Calculated properties

PBE0-D3(BJ)/SMD//B3LYP-D4 predicts that the Si-N cleavage reaction in the SiN_x wet etch by aqueous H₃PO₄ (model cluster Si(NH₂)₃-N(SiH₃)₂) (associative attack at 1 molar etchant, with 3 more water molecules included explicitly) (remark: this method missed its lab check; the change with temperature is unreliable; probably overstates the barrier, as another protonated group would leave first; ωB97M-V's Si-N barriers are far below those from measured etch rates) has a lg(k/s⁻¹) per bond from Eyring theory at 80 °C and c(etchant) = 1 mol/L of 3.2 and a lg(k/s⁻¹) per bond from Eyring theory at 160 °C and c(etchant) = 1 mol/L of 4.8. ωB97M-V/C-PCM//B3LYP-D4 gives the aqueous oxidation of the Si-Si bond of SiH2(OH)-SiH3 (a cluster model of silicon) by HO2⁻ (3 further explicit waters, etchant at 1 mol/L, multistep oxidation) (remark: this method missed its lab check; the change with temperature is unreliable) a lg(k/s⁻¹) per bond from Eyring theory at 80 °C and c(etchant) = 1 mol/L of 9.1. r2SCAN-D4/SMD//B3LYP-D4 gives the aqueous reaction in which water splits the Si-O bond of the Ga-silicate cluster Si(OH)₃-OGa(OH)₂(H₂O) (3 additional explicit water molecules, pure water, associative mechanism) (remark: this method missed its lab check; the change with temperature is unreliable; the metal has fewer neighbors than in many solids, so may react far more easily than its film; the metal may hold too few waters; forms with a further bridge, which can be much lower, were left out) a log10(k_Eyring/s⁻¹) per bond at 80 °C in pure water of 1.8 and a log10(k_Eyring/s⁻¹) per bond at 160 °C in pure water of 3.9. r2SCAN-D4/SMD//B3LYP-D4 predicts that water attack facilitated by NH₃(aq) on the SiN_x model cluster Si(OH)₃-NHSiH₃ with rupture of the Si–N bond (associative attack at 1 molar etchant, with 3 more water molecules included explicitly) (remark: this method missed its lab check; the change with temperature is unreliable; ωB97M-V's Si-N barriers are far below those from measured etch rates) has a lg(k/s⁻¹) per bond from Eyring theory at 80 °C and c(etchant) = 1 mol/L of 3.0. LC-ωPBE-D3(BJ)/SMD//B3LYP-D4 predicts that Si–C bond cleavage in the SiC or SiCO cluster model Si(OH)₃-CH₂SiH₃ by HF in aqueous solution (dissociative reaction path, 1 M etchant, 4 added explicit waters) (remark: this method missed its lab check; the change with temperature is unreliable) has a lg(k/s⁻¹) per bond from Eyring theory at 80 °C and c(etchant) = 1 mol/L of -12.3. ωB97M-V/C-PCM//B3LYP-D4 gives Si–N bond cleavage in Si(NH₂)₃-NHCH₃ (a cluster model of SiCN) by HF₂⁻ in aqueous solution (associative attack at 1 molar etchant, with 3 more water molecules included explicitly) (remark: this method missed its lab check; the change with temperature is unreliable; ωB97M-V's Si-N barriers are far below those from measured etch rates) a lg(k/s⁻¹) per bond from Eyring theory at 80 °C and c(etchant) = 1 mol/L of 4.4. PBE0-D3(BJ)/SMD//B3LYP-D4 gives the aqueous cleavage of the Si-O bond of Si(OH)3-OB(OH)3⁻ (a cluster model of borosilicate glass) by F⁻ (associative attack at 1 molar etchant, with 3 more water molecules included explicitly) (remark: this method missed its lab check; the change with temperature is unreliable; continuum solvation is poor at so high a charge) a lg(k/s⁻¹) per bond from Eyring theory at 80 °C and c(etchant) = 1 mol/L of -1.3. ωB97M-V/C-PCM//B3LYP-D4 predicts that water attack facilitated by H₃PO₄(aq) on the SiN_x model cluster Si(NHSiH₃)₂(OH)-NHSiH₃ with rupture of the Si–N bond (associative attack at 1 molar etchant, with 3 more water molecules included explicitly) (remark: this method missed its lab check; the change with temperature is unreliable; ωB97M-V's Si-N barriers are far below those from measured etch rates) has a lg(k/s⁻¹) per bond from Eyring theory at 80 °C and c(etchant) = 1 mol/L of 1.2 and a lg(k/s⁻¹) per bond from Eyring theory at 160 °C and c(etchant) = 1 mol/L of 1.2. ωB97M-V/C-PCM//B3LYP-D4 gives the aqueous cleavage of the Si-H bond of Si(SiH3)3-H (a cluster model of silicon) by water (3 further explicit waters, in pure water, associative path) (remark: this method missed its lab check; the change with temperature is unreliable) a log10(k_Eyring/s⁻¹) per bond at 80 °C in pure water of -11.5 and a log10(k_Eyring/s⁻¹) per bond at 160 °C in pure water of -8.5. ωB97M-V/C-PCM//B3LYP-D4 predicts that the aqueous cleavage of the Hf-N bond of Hf(OH)3-NH2 (a cluster model of the oxidised surface of a nitride of Hf) by F⁻ (3 further explicit waters, etchant at 1 mol/L, a path on which the metal first binds the new group) (remark: this method missed its lab check; the change with temperature is unreliable; the metal has fewer neighbors than in many solids, so may react far more easily than its film; the metal may hold too few waters; ωB97M-V's barriers on metals are below measured ones) has a lg(k/s⁻¹) per bond from Eyring theory at 80 °C and c(etchant) = 1 mol/L of 4.9. LC-ωPBE-D3(BJ)/SMD//B3LYP-D4 gives the aqueous etch step in which H₂PO₄⁻ breaks the Si-O bond of the Si(CH₃)₃-OSi(OH)₃ cluster (a model for a silylated oxide or low-k layer) (3 additional explicit water molecules, 1 M etchant, direct pathway without adduct formation) (remark: this method missed its lab check; the change with temperature is unreliable) a lg(k/s⁻¹) per bond from Eyring theory at 80 °C and c(etchant) = 1 mol/L of -6.1 and a lg(k/s⁻¹) per bond from Eyring theory at 160 °C and c(etchant) = 1 mol/L of -4.4. ωB97M-V/C-PCM//B3LYP-D4 predicts that the aqueous etching reaction in which HF acts with H₃PO₄ to split the Si–N bond of Si(OH)₃-NHSiH₃ (a model cluster for Si3N4) (extra explicit H2O: 3, etchant: 1 mol/L, preassociated, mechanism: associative) (remark: this method missed its lab check; the change with temperature is unreliable; ωB97M-V's Si-N barriers are far below those from measured etch rates) has a log10 k (Eyring, per bond, k in s⁻¹, 80 °C, 1 M preassociated etchant) of 3.8 and a log10 k (Eyring, per bond, k in s⁻¹, 160 °C, 1 M preassociated etchant) of 3.5. PBE0-D3(BJ)/SMD//B3LYP-D4 predicts that the aqueous cleavage of the B-O bond of B(OH)2-OSi(OH)3 (a cluster model of borosilicate glass) by water (helped by HF) (3 further explicit waters, etchant at 1 mol/L, associative path) (remark: this method missed its lab check; the change with temperature is unreliable) has a lg(k/s⁻¹) per bond from Eyring theory at 80 °C and c(etchant) = 1 mol/L of 3.3. LC-ωPBE-D3(BJ)/SMD//B3LYP-D4 predicts that water attack facilitated by HF(aq) on the SiN_x model cluster Si(OH)₃-N(SiH₃)₂ with rupture of the Si–N bond (associative attack at 1 molar etchant, with 3 more water molecules included explicitly) (remark: this method missed its lab check; the change with temperature is unreliable; ωB97M-V's Si-N barriers are far below those from measured etch rates) has a lg(k/s⁻¹) per bond from Eyring theory at 80 °C and c(etchant) = 1 mol/L of -1.4. ωB97M-V/C-PCM//B3LYP-D4 gives Ge-O bond breaking by HCl(aq) in a cluster model of germanium (GeH(GeH₃)₂-OH) (extra explicit H2O: 3, etchant: 1 mol/L, preassociated, mechanism: associative) (remark: this method missed its lab check; the change with temperature is unreliable) a log10 k (Eyring, per bond, k in s⁻¹, 80 °C, 1 M preassociated etchant) of 8.6. ωB97M-V/C-PCM//B3LYP-D4 gives the aqueous cleavage of the Ta-O bond of TaO(OH)2-OTaO(OH)2 (a cluster model of Ta2O5) by HCl (3 further explicit waters, etchant at 1 mol/L, its parts already together, a path on which the metal first binds the new group) (remark: this method missed its lab check; the change with temperature is unreliable; rough, as its top isn't a saddle; the metal has fewer neighbors than in many solids, so may react far more easily than its film; the metal may hold too few waters; ωB97M-V's barriers on metals are below measured ones; forms with a further bridge, which can be much lower, were left out) a log10 k (Eyring, per bond, k in s⁻¹, 80 °C, 1 M preassociated etchant) of 6.4.